Calculated properties

Crystal, Symmetry, Functional, Remark, Result, observed
Ta4Nb5W, P4/mmm, DFT (r2SCAN), -, shear modulus μ 49.3 GPa; elastic modulus 136 GPa; Poisson's ratio σ 0.38; mass per unit volume 12.8 g/cm3; hydrostatic bulk modulus 197 GPa; universal anisotropy index A^U 0.19, -
tetragonal FeIr₅In₄, P4/mmm, DFT (r2SCAN), -, Fe spin moment magnitude (with SOC) 3.39 Bohr magnetons, -
Cu3SnS4, I-42m, DFT (r2SCAN), -, shear modulus μ 29.5 GPa; elastic modulus 78.9 GPa; Poisson's ratio σ 0.34; mass per unit volume 4.73 g/cm3; hydrostatic bulk modulus 80.8 GPa; universal anisotropy index A^U 1.0, density 4.56 g/cm³ (kuramite)
hexagonal Y₆IrTe₂, P6̄2m, r2SCAN+rVV10, -, nearest-neighbour bond length d(Y–Ir) 2.83 Å; nearest-neighbour bond length d(Y–Te) 3.22 Å, -
monoclinic V₂Ir₃Pt₃, Pm, DFT (r2SCAN), -, "resistivity × MFP, worst axis 14.4 ×10⁻¹⁶ Ω m²; spin polarisation of the current 9 %", -
monoclinic Sr₂InSbO₆, P2₁/c, r2SCAN shifted to the HSE06 gap, -, real part of the refractive index for E ∥ b at 589 nm 1.96; index of refraction at 589 nm for light polarized perpendicular to the ab-plane 1.96; index of refraction along a at a wavelength of 589 nm 1.97, -
monoclinic RbSnPS₄, P2₁/m, r2SCAN+rVV10, -, volume per atom 26 Å³ per atom, -
monoclinic BaCuZnP₂, C2/m, DFT (r2SCAN), elastically unstable, second-order elastic constant C46 -1.6 GPa, -
YMnS3, Pnma, DFT (r2SCAN), elastically unstable, mass per unit volume 4.29 g/cm3, -
monoclinic Ba₂DyAg₅S₆, C2/m, DFT (r2SCAN), -, volume per atom 23 Å³ per atom, -
MgZrAgSn, Pmmm, DFT (r2SCAN), -, average Bader charge of Mg 1.50 e; average Bader charge of Zr 1.08 e; average Bader charge of Ag -1.25 e; average Bader charge of Sn -1.33 e, -
MgCoAl5, P4/mmm, DFT (r2SCAN), -, position of the reflectivity dip 430 nm; R at the reflectance dip 60 %, -
Ti2W5, R-3m, DFT (r2SCAN), -, free-carrier plasma energy without interband screening 5.55 eV; smallest eigenvalue of the unscreened plasma frequency tensor 5.31 eV; lowest plasmon energy 15.63 eV; Q_LSP (−ε′/ε″) at 633 nm 0.05; opaque-surface solar absorptance α_sol 37 %; daylight transmittance of a 10 nm film 19 %, -
trigonal NaHoCdCl₆, P3̄1c, r2SCAN+rVV10, -, nearest-neighbour bond length d(Ho–Cl) 2.62 Å; nearest-neighbour bond length d(Cd–Cl) 2.63 Å; nearest-neighbour bond length d(Na–Cl) 2.80 Å, -
Ag14AuAs, Amm2, DFT (r2SCAN), -, average Bader charge of Ag 0.04 e; average Bader charge of Au -0.34 e; average Bader charge of As -0.18 e, -
monoclinic Rb₃Sr₂PaS₆, C2/m, r2SCAN+rVV10, -, strontium electric field gradient (Vzz) 3.24 ×10²¹ V/m²; ηQ(Sr) 0.10; unsigned quadrupole coupling constant (QCC) of Sr 23.9 MHz; highest zero-field quadrupole resonance frequency of the Sr nuclei 3.97 MHz; protactinium electric field gradient (Vzz) 5.79 ×10²¹ V/m²; ηQ(Pa) 0.04, -